{"compound": "V2TiSi2C5", "space_group": "P3m1", "system": "+1% biaxial strain in the (0001) plane", "method": "DFT-HSE06", "remark": "doubtful: the average over energy may be far from the value at the Fermi level itself, and can even change the other way", "DOS within ~0.2 eV of EF [states/eV per atom]": 0.234}
{"compound": "SrAlO3", "space_group": "Pm-3m", "system": "on the lattice of SrFeO3", "method": "DFT-PBEsol", "DOS within ~0.2 eV of EF [states/eV per atom]": 0.768}
{"compound": "L1₁-ordered PtCu", "method": "OFR2", "DOS within ~0.2 eV of EF [states/eV per atom]": 0.429, "avg. Fermi velocity vF [10⁵ m/s]": 7.349}
{"compound": "Y2Zr2Rh3", "space_group": "R-3m", "system": "-1% biaxial strain in the (0001) plane", "method": "DFT-r2SCAN", "DOS within ~0.2 eV of EF [states/eV per atom]": 0.564, "E(ε) − E(0) [meV atom⁻¹]": 1.933, "mean in-plane stress σ∥ (positive = tensile) [GPa]": -1.277}
{"compound": "vanadium titanium tantalum boride (VTiTaB3)", "space_group": "No. 44", "method": "rev-vdW-DF2", "DOS within ~0.2 eV of EF [states/eV per atom]": 0.285}
{"compound": "intermetallic Ti2FeIr", "space_group": "No. 123", "method": "WC", "DOS within ~0.2 eV of EF [states/eV per atom]": 0.724, "avg. Fermi velocity vF [10⁵ m/s]": 3.343, "spin polarization near EF [%]": 38.70, "highest spin moment of any atom [Bohr magnetons]": 0.987}
{"compound": "intermetallic Hg2PbBi5", "space_group": "No. 8", "system": "+1.6% biaxial strain in the (010) plane", "method": "DFT-PBEsol", "DOS within ~0.2 eV of EF [states/eV per atom]": 0.477, "E(ε) − E(0) [meV atom⁻¹]": 1.250, "mean in-plane stress σ∥ (positive = tensile) [GPa]": 0.451}
{"compound": "intermetallic Mn5Fe", "space_group": "No. 8", "system": "-0.8% biaxial strain in the (100) plane", "method": "r2SCAN+rVV10", "DOS within ~0.2 eV of EF [states/eV per atom]": 1.157}